compound; symmetry; theory; remark; mixing enthalpy with respect to I4/m Sc₅SiSe₄ and I4/m Sc₅SiS₄ [meV atom⁻¹]
Sc₅SiSe₂S₂; C2/m; SCAN; doubtful: it includes the strain energy of another functional's geometry; 9.521